First-principles data

formula  space group  theory  calculated Eg (direct) [eV]
B2Al3InN6  P1  PBEsol  2.934
MgSn2Br6  C2/m  GLLB-SC  4.473